{"compound": "low quartz (silica)", "system": "gold atom occupying a silicon lattice site, charge +1, spin 1, about C1 symmetry, nucleus: O with 1 Si at 1.67 Å and 1 Au at 1.89 Å, 1.89 Å from the atom with the most spin, mean of 2 alike", "method": "hybrid DFT (HSE06)", "integrated p spin density inside the atomic PAW sphere [electrons]": 0.300}
{"compound": "SnO2 (P42/mnm) with Zr on 3.12% of the Sn sites (8.6×10²⁰ cm⁻³)", "system": "periodic array of neutral dopants, at the undoped r2SCAN lattice, no spin-orbit coupling", "method": "LAK on r²SCAN geometries", "remark": "not checked against measurements", "ΔE_V on doping (host-core aligned) [eV]": -0.002, "Bloch character retained by the valence band edge [%]": 100, "Zr contribution to the valence band maximum [%]": 0.0, "CBM shift upon doping, with host-core alignment [eV]": 0.131, "unfolded weight at the conduction band edge E_c [%]": 95, "CBM weight on Zr [%]": 0.4}
{"compound": "CHCHCC(a) → CHCCC(a) + H(a) on the Al-terminated (110) face of Al3Ta", "method": "RPBE//rev-vdW-DF2", "remark": "not checked against measurements", "ΔE_r (each adsorbed species calculated separately) [eV]": 1.43}
{"compound": "the reaction CH2CH* + O* → C2H2* + OH* on Mo(321)", "method": "RPBE//rev-vdW-DF2", "E_a relative to separately adsorbed reactants [eV]": 1.20}
{"compound": "O-site F dopant in low-density a-InGaZnO4 (4.75 g/cc)", "system": "at an O site originally bonded to Ga at 1.83 Å, In at 2.10 Å, In at 2.21 Å", "method": "DFT (r2SCAN)", "remark": "a learned potential made the glass; not checked against measurements; one site in one model; includes a lasting rearrangement of the glass", "(+/-) charge transition level below the CBM [eV]": -0.44}
{"compound": "amorphous 1:1:4 indium-gallium-zinc oxide", "system": "O atom (bonded to 4 Zn; 2.91 Å from the defect) at an O vacancy holding one H (charge -1; as H on metal; the missing O was bonded to 2 Ga and 1 Zn; nearest metals Ga at 1.8 Å, Zn at 1.9 Å, Ga at 2.7 Å, Ga at 3.1 Å and Ga at 3.4 Å)", "method": "HSE06 on r²SCAN geometries", "remark": "such values missed their lab check; a learned potential made the glass; it may ionize in a larger cell; metals trap two of the electrons, and in HSE06 such forms are almost never as stable as charge +1", "¹⁷O quadrupolar coupling constant C_Q [MHz]": -2.29}
{"compound": "isolated neutral C–Mg atom pair", "system": "lowest electronic state found", "method": "scalar-relativistic r²SCAN", "HOMO eigenvalue at an interatomic distance of 0.07 Å [eV]": -9.84, "HOMO eigenvalue at an interatomic distance of 0.1 Å [eV]": -9.48, "HOMO eigenvalue at an interatomic distance of 0.125 Å [eV]": -9.34, "HOMO eigenvalue at an interatomic distance of 0.15 Å [eV]": -9.25, "HOMO eigenvalue at an interatomic distance of 0.2 Å [eV]": -9.04, "HOMO eigenvalue at an interatomic distance of 0.25 Å [eV]": -6.06}
{"compound": "Al at the Σ13 (320) symmetric tilt grain boundary about [001] in fcc Cu", "system": "one solute atom per 0.69 nm²", "method": "DFT (r2SCAN)", "remark": "only its sign was checked against measurements", "effect of solute on work of separation, per solute atom, Rice-Wang (positive = cohesion-enhancing, negative = embrittling), ground-state solute site on either fracture surface [eV]": 0.13, "segregation-induced change in ideal work of fracture per unit area, solute at its most stable site on either fracture surface [J/m²]": 0.03}
{"compound": "the reaction SiFI3* → SiI3* + F* on Si-terminated C49-TiSi2(021) (axes a < c < b)", "method": "RPBE//rev-vdW-DF2", "remark": "not checked against measurements; the surface itself rearranges; an adsorbate has partly split", "ΔE_r (each adsorbed species calculated separately) [eV]": -0.24}
{"compound": "Ge–Si bond oxidation in GeH(SiH3)F-SiH3 (SiGe cluster model) by aqueous H2O2", "system": "3 further explicit waters, etchant at 1 mol/L, multistep oxidation", "method": "PBE0-D3(BJ)/SMD//B3LYP-D4", "remark": "this method missed its lab check; no saddle was found, so a constrained structure stands in for it", "ΔG‡(TS2) with respect to the separated reactants for Ge–Si bond scission at 25 °C [kJ mol⁻¹]": 95.6}
{"compound": "OH-terminated amorphous HfO2 (6.7 OH nm⁻²)", "system": "Cl atom (bonded to Si, and to Hf of the surface) of intact adsorbed SiMe3Cl, coverage 0.84 per nm²", "method": "HSE06 ΔSCF on r²SCAN+rVV10 geometries", "remark": "its lab check passed, but had no case like this; one small patch, and a learned potential made the glass", "Cl 2p3/2 binding energy (referenced to the vacuum level of the adsorbate-free surface, calibrated to one measured line) [eV]": 204.65}
{"compound": "Li2AuSn2", "space_group": "I41/amd", "system": "r2SCAN structure", "method": "DFT (r2SCAN)", "ρλ along the a axis at constant λ [×10⁻¹⁶ Ω m²]": 16.9, "ρ₀λ product along c (constant mean free path approximation) [×10⁻¹⁶ Ω m²]": 24.6, "resistivity × mean free path (constant MFP, based on direction-averaged conductivity) [×10⁻¹⁶ Ω m²]": 18.9}
{"compound": "bare, unpassivated NiSi(010) (space group No. 62, Pnma setting, b shortest)", "system": "S atom (bonded to C, and to Si and Ni of the surface) of intact adsorbed COS, coverage 0.89 per nm²", "method": "RPBE ΔSCF on r²SCAN+rVV10 geometries", "remark": "not checked against measurements; the thin slab distorts; the surface is metastable, as it has a lower form", "ΔE_B(S 2p3/2) relative to C-bonded S in COS gas with the surface's pre-adsorption work function added [eV]": -3.69}
{"compound": "amorphous indium-zinc oxide (1:5 In:Zn)", "system": "O atom (neighbours Zn at 1.90 Å (which has 4 O), Zn at 1.92 Å (4 O), Zn at 1.96 Å (4 O), In at 2.22 Å (5 O)), defect-free, quenched sample 1", "method": "DFT (r2SCAN)", "remark": "not checked against measurements; a learned potential made the glass", "initial-state O 1s core-level shift (CLS) from the mean O binding energy in the defect-free film [eV]": 0.60}
{"compound": "gaseous AlH2Ph", "system": "name: dihydrido(phenyl)aluminium", "method": "binary-encounter-Bethe (BEB) theory on Hartree-Fock orbitals with an ωB97M-V threshold", "remark": "not checked against measurements", "Maxwellian electron-impact ionization rate coefficient at T_e = 2 eV [m³/s]": 5.7e-16, "Maxwellian electron-impact ionization rate coefficient at T_e = 3 eV [m³/s]": 4.2e-15, "Maxwellian electron-impact ionization rate coefficient at T_e = 5 eV [m³/s]": 2.5e-14, "Maxwellian electron-impact ionization rate coefficient at T_e = 10 eV [m³/s]": 1.2e-13}
{"compound": "anatase titanium dioxide", "space_group": "I41/amd", "system": "defect pair of an yttrium atom occupying a titanium lattice site and an interstitial hydrogen atom, charge 0, atom: O with 2 Ti at 1.91 to 1.92 Å and 1 Y at 2.24 Å, 2.2 Å from the defect", "method": "HSE06 ΔSCF on r²SCAN geometries", "remark": "such values missed their lab check", "O 1s core-level shift (CLS) referenced to the ideal bulk crystal [eV]": -0.32}
{"compound": "perovskite SrTiO3 with 1 Al for Ti and 1 interstitial H in 8 formula units", "system": "lowest arrangement found, stress-free, space group P1, pseudocubic axes a ≤ b ≤ c", "method": "r²SCAN+rVV10", "remark": "not checked against measurements; omits the quantum motion that keeps real SrTiO3 non-polar; includes local shifts around the defects", "mean Ti polar displacement along the a axis [Å]": 0.008, "mean polar displacement Δ_Ti along b [Å]": 0.074, "average polar displacement of Ti along c [Å]": 0.002}
{"compound": "a 2-atom Co cluster on bare MgO(100)", "system": "unreacted with the surface", "method": "HSE06+D3(BJ)//r²SCAN+rVV10", "remark": "the same calculation in r2SCAN+rVV10 missed its lab check", "energy of the heaped or upright form less the flat-lying form [eV]": 0.07}
{"compound": "gas-phase reaction Rh(CH2CHCH2)3 → Rh(CH2CHCH2) + CH2CHCH2CH2CHCH2", "method": "CCSD(T)//PBE0-D3(BJ)", "remark": "the same calculation in ωB97M-V missed its lab check on main-group barriers; the saddle lies below the separated products", "one-step enthalpy of activation, 298 K [kJ mol⁻¹]": 118.7}
{"compound": "F on O's site in amorphous In-Ga-Zn oxide (In:Ga:Zn = 1:1:2)", "system": "at an O site originally bonded to Zn at 1.88 Å, Zn at 1.88 Å, In at 2.08 Å, Fermi level at the conduction band minimum, against ½F2 and ½O2", "method": "DFT (r2SCAN)", "remark": "a learned potential made the glass; not checked against measurements; one site in one model; may include the glass's own relaxation; in a larger cell the conduction band may take its electrons; includes a lasting rearrangement of the glass", "formation energy in charge state -1 [eV]": 0.59}
{"compound": "electron-induced dipolar dissociation of gaseous POI2 into I⁻ and POI⁺", "method": "B2GP-PLYP-D3(BJ)//ωB97X-D3(BJ)", "remark": "not checked against measurements", "0 K thermochemical limit for the reaction [eV]": 7.30}
{"compound": "β-silicon nitride", "space_group": "P63/m", "system": "osmium atom occupying a silicon lattice site, net spin 1 μB at charge -3 and 2 μB at charge -4", "method": "HISS", "remark": "one charge is never the lowest (negative U); the spin is unsure; an unsure charge correction; such values missed their lab check", "lattice relaxation energy in charge state -3, starting from the relaxed structure of charge state -4 [eV]": 1.23, "HR factor, q = -3, starting at the q = -4 geometry": 27, "effective vibrational energy ħΩ of the charge -3 state along the -3/-4 configuration coordinate [meV]": 40, "lattice relaxation energy in charge state -4, starting from the relaxed structure of charge state -3 [eV]": 1.16, "HR factor, q = -4, starting at the q = -3 geometry": 30, "effective vibrational energy ħΩ of the charge -4 state along the -3/-4 configuration coordinate [meV]": 33}
{"compound": "indium arsenide", "space_group": "F-43m", "system": "γ-line for a rigid shift of 1/2[1-10] on the (111) plane, in the shuffle set, with 2×10²⁰ free holes per cm³", "method": "HSE06 on r²SCAN geometries", "remark": "not checked against measurements; the cell has little or no gap", "γ_us (normal and lateral relaxation) [mJ/m²]": 817}
{"compound": "gaseous Ga2Cl4H2 in the saturated vapor over solid Ga2Cl4H2", "system": "molecular crystal, space group C2/c, 2 formula units per primitive cell", "method": "PBE0-D4//rev-vdW-DF2", "remark": "the same calculation in rev-vdW-DF2 missed its lab check on differences between like compounds; melting and decomposition are ignored; a very soft mode may overstate the entropy and pressure", "mole fraction x at the 1 Torr vapor-pressure temperature": 0.98}